Computed values

We ran r²SCAN on MoZn13 (C2/m) and found that its average Bader volume per Mo atom is 16.1 Å3 and its average Bader volume per Zn atom is 14.9 Å3.
We ran r²SCAN on In5Ga (Cmmm) and found that its volume-specific absorption cross-section σ_abs/V of a small sphere in H₂O (400–700 nm) is 3.6 μm²/μm³ and its volume-specific absorption cross-section σ_abs/V of a small sphere in H₂O (700–1350 nm) is 1.1 μm²/μm³.
We ran r²SCAN on Ta5Cu (Cmmm) and found that its average Bader volume per Ta atom is 17.4 Å3 and its average Bader volume per Cu atom is 15.4 Å3.
When Ca3Ni2 (R-3) is calculated with r²SCAN, the ω_p is 2.22 eV, the RMS Fermi velocity is 3.17 ×10⁵ m/s, the interconnect figure of merit ρλ is 33.3 ×10⁻¹⁶ Ω m², the lowest Drude plasma frequency is 1.90 eV, the maximum plasma frequency is 2.75 eV and the ρ_0λ along the best axis is 23.3 ×10⁻¹⁶ Ω m².
We ran HSE on SeI3 (C2/m) and found that its calculated band gap E_g is 1.73 eV.
When TaW7 (P4/mmm) is calculated with r²SCAN, the volume-specific absorption cross-section σ_abs/V of a small sphere in H₂O (400–700 nm) is 11 μm²/μm³ and the volume-specific absorption cross-section σ_abs/V of a small sphere in H₂O (700–1350 nm) is 4.6 μm²/μm³.
When NbMnCoPt (Pmmm) is calculated with r²SCAN, the elastic constant C44 is 125 GPa, the elastic constant C55 is 98.8 GPa and the elastic constant C66 is 132 GPa.
When thallium(I) hydroxide (TlOH) (P21) is calculated with r2SCAN+rVV10, the principal component of the electric field gradient at the thallium site is -18.8 ×10²¹ V/m², the quadrupole asymmetry parameter for thallium is 0.29, the principal component of the electric field gradient at the oxygen site is 11.3 ×10²¹ V/m², the quadrupole asymmetry parameter for oxygen is 0.25, the magnitude of C_Q(O) is 6.97 MHz and the highest NQR transition frequency for O is 2.06 MHz.